First-principles data

Task: estimate the PBEsol result for the (100) surface of ScPd7Ge2 in I4/mmm (4.0 Å film) (remark: doubtful).
Answer: DOS within ~0.2 eV of EF 0.455 states/eV per atom

Q: What does HSE06 give for the (10-10) surface of RuAl6Si2 in P-62m (5.8 Å film)?
A: The DOS within ~0.2 eV of EF is 0.249 states/eV per atom.

Q: What does PBEsol give for VMnFeAl(110) in F-43m, no. 216 (6.0 Å film) (remark: doubtful)?
A: The surface energy γ is 2.84 J m-2.

Q: What does HSE06 give for the Ag_Cu defect (site 3 of 3) in Ca2Cu4AlGe3 in C222, no. 21 (1 in 12)?
A: The DOS within ~0.4 eV of EF is 0.330 states/eV per atom.

Task: estimate the PBEsol result for Cd2STe in I-42d.
Answer: elastic stiffness coefficient c44 22.97 GPa, νH 0.360, longitudinal wave speed cL in a polycrystal 3.605 km s⁻¹, S-wave velocity of the polycrystalline material 1.685 km s⁻¹ and Debye temperature from elastic constants 183.6 K

Q: What does r2SCAN give for the (11-20) surface of BaIrPtO6 in P312 (7.9 Å film)?
A: The largest local spin magnetic moment μ_spin is 0.835 μ_B.

Task: estimate the LDA result for the neutral Li_i defect in ordered Mg0.125Zn0.875O in C2, no. 5 (32-atom cell, from the pure elements) (remark: doubtful: it includes the strain energy of another functional's geometry).
Answer: formation energy E_f -0.77 eV

Task: estimate the HSE06 result for a neutral Se vacancy (site 1 of 2) in Y4ZnSe3 in I4/mmm (32-atom cell, from the pure elements) (remark: doubtful: it includes the strain energy of another functional's geometry).
Answer: formation energy E_f 4.53 eV

Task: estimate the HSE12s result for TiNb4C4(001) in I4/m, no. 87 (8.9 Å film) (remark: doubtful: it includes the strain energy of another functional's geometry).
Answer: surface energy γ 1.95 J m-2

Q: What does HSE06 give for ZrAg2In(110) in P4mm, no. 99 (6.8 Å film)?
A: The DOS within ~0.2 eV of EF is 0.488 states/eV per atom.

Task: estimate the rev-vdW-DF2 result for the Lu_Ta defect in TaSi2 in P3_212, no. 153 (1 in 9).
Answer: DOS within ~0.4 eV of EF 0.267 states/eV per atom

Q: What does WC give for Mg8Sn2Se5STe4 in Pm?
A: The calculated bandgap is 0.38 eV.

Task: estimate the PBEsol result for CoPt3Ni4 in P4/mmm, no. 123.
Answer: enthalpy of formation -0.04 eV/atom

Task: estimate the AM05 result for the Pt_Mg defect in MgAl2O4 spinel in Fd-3m, no. 227 (1 in 8).
Answer: total spin moment ms of the cell 2 μ_B and largest local spin magnetic moment μ_spin 1.294 μ_B

Task: estimate the PBEsol result for the (010) surface of Li2NiO3 in C2/m (8.4 Å film).
Answer: largest local spin magnetic moment μ_spin 0.941 μ_B

Q: What does HSE06 give for a (110) film of Hf3MoRu2 (about 11 Å thick)?
A: The calculated bandgap is 0.00 eV.

Task: estimate the AM05 result for the Au_Ni defect in NiAgCu2 in P4/mmm, no. 123 (1 in 8).
Answer: DOS within ~0.4 eV of EF 0.635 states/eV per atom

Task: estimate the r2SCAN result for the (010) surface of CoPt3Ni3 in Imm2 (7.2 Å film).
Answer: net magnetization 0.82 μB per atom

Task: estimate the PBEsol result for the Ga_Zn defect (site 2 of 3) in Cd3Zn3Se5Te in P3m1, no. 156 (1 in 12) (remark: doubtful: the moment doesn't fit the electron count, so bands are partly filled on this k-mesh).
Answer: total spin moment ms of the cell 0.556 μ_B and largest local spin magnetic moment μ_spin 0.123 μ_B

Task: estimate the HSE06+D3 result for ordered TlOCl0.5Br0.5 in Pmm2, no. 25.
Answer: unit cell dimension a 3.728 Å, cell length b 4.148 Å and unit cell dimension c 8.644 Å

Task: estimate the r2SCAN result for the neutral Se_S defect (site 2 of 3) in GaAsS3Se in P1, no. 1 (36-atom cell, from the pure elements).
Answer: formation energy E_f 0.15 eV

Task: estimate the BEEF-vdW result for the Si_Sn defect (3-fold site) in Sn3O4 in P2_1/c, no. 14 (1 in 12) (remark: doubtful: it includes the strain energy of another functional's geometry).
Answer: substitution energy -0.46 eV

Q: What does SOGGA give for Fe4Pt3Ni(110) in P4/mmm, no. 123 (5.6 Å film)?
A: The DOS within ~0.2 eV of EF is 0.996 states/eV per atom, the spin polarization ratio near the Fermi energy is -56.57 % and the largest local spin magnetic moment μ_spin is 3.144 μ_B.

Task: estimate the PBEsol result for La3Rh2NiSn3 in P-62m, no. 189.
Answer: bulk modulus 101 GPa